Within r2SCAN meta-GGA, vacancy-mediated migration of Zr in TaN (tantalum nitride) (space group P-62m, hexagonal) (Ta sublattice, paired with V_Ta, rich limits at the elemental references or the onset of spontaneous vacancy formation, other compounds not considered) (remark: this method missed its lab check; may not be converged with the cell's size; diffusion in real samples may be far faster) is found to have an activation energy of diffusion with equilibrium vacancies (Ta-rich) of 6.56 eV and an activation energy of diffusion with equilibrium vacancies (N-rich) of 3.86 eV. Vacancy-mediated migration of Y in CNTi<sub>2</sub> (space group I4<sub>1</sub>/amd, tetragonal) (alloy with ordered site occupancy, diffusing atom at a Ti lattice site, forming a pair with a missing Ti atom) was studied in RPBE on r2SCAN geometries (remark: the same calculation in r2SCAN missed its lab check; diffusion in real samples may be far faster), where its activation energy of diffusion with equilibrium vacancies (against bulk Ti) equals 9.15 eV. Within optB86b-vdW on r2SCAN geometries, Ta migration by the vacancy mechanism in MoN (space group Pnma) (on Mo's site, paired with a vacancy of Mo, axes b < c < a, rich limits set by the pure elements or spontaneous vacancies, ignoring other compounds) (remark: the same calculation in r2SCAN missed its lab check; the perfect host can distort, which makes this less sure; a lower path may be missing; diffusion in real samples may be far faster) is found to have an activation energy of diffusion with equilibrium vacancies (Mo-rich) of 3.96 eV and an activation energy of diffusion with equilibrium vacancies (N-rich) of 2.88 eV. Vacancy-mediated migration of Sn in ScAl intermetallic (space group Pm-3m, cubic) (Sn_Sc + V_Sc start, lowest-energy pair with Sn on the Al site, rich limits from the elemental phases or spontaneous vacancy formation, competing phases ignored) was studied in r2SCAN meta-GGA (remark: this method missed its lab check; the whole cell distorts, so it may depend on the cell's size; may not be converged with the cell's size; an upper bound; diffusion in real samples may be far faster), where its activation energy of diffusion with equilibrium vacancies (Sc-rich) equals 2.14 eV and its activation energy of diffusion with equilibrium vacancies (Al-rich) equals 1.15 eV. Vacancy-mediated migration of In in ZrB<sub>2</sub> (zirconium boride) (space group P6/mmm, hexagonal) (Zr sublattice, paired with V_Zr, rich limits at the elemental references or the onset of spontaneous vacancy formation, other compounds not considered) was studied in r2SCAN meta-GGA (remark: this method missed its lab check; may not be converged with the cell's size; diffusion in real samples may be far faster), where its activation energy of diffusion with equilibrium vacancies (Zr-rich) equals 10.28 eV and its activation energy of diffusion with equilibrium vacancies (B-rich) equals 7.08 eV. Within PBEsol on r2SCAN geometries, vacancy-mediated migration of Cr in W (space group Pm-3n, cubic) (on the W sublattice, in a pair with one W vacancy) (remark: the same calculation in r2SCAN missed its lab check on differences between solutes) is found to have an activation energy of diffusion with equilibrium vacancies of 6.47 eV and an activation energy of diffusion at a fixed vacancy concentration of 2.72 eV. Vacancy-mediated migration of Y in WSi<sub>2</sub> (tungsten silicide) (space group I4/mmm, tetragonal) (W sublattice, paired with V_W, rich limits at the elemental references or the onset of spontaneous vacancy formation, other compounds not considered) was studied in PBEsol on r2SCAN geometries (remark: the same calculation in r2SCAN missed its lab check; may not be converged with the cell's size; an upper bound; diffusion in real samples may be far faster), where its activation energy of diffusion with equilibrium vacancies (W-rich) equals 8.99 eV and its activation energy of diffusion with equilibrium vacancies (Si-rich) equals 7.66 eV. Vacancy-mediated migration of Li in IrO<sub>2</sub> (iridium oxide) (space group P4<sub>2</sub>/mnm, tetragonal) (Ir sublattice, paired with V_Ir, rich limits at the elemental references or the onset of spontaneous vacancy formation, other compounds not considered) was studied in optB86b-vdW on r2SCAN geometries (remark: the same calculation in r2SCAN missed its lab check; a structure wasn't relaxed in its final electronic state; diffusion in real samples may be far faster), where its activation energy of diffusion with equilibrium vacancies (Ir-rich) equals 7.24 eV and its activation energy of diffusion with equilibrium vacancies (O-rich) equals 4.41 eV.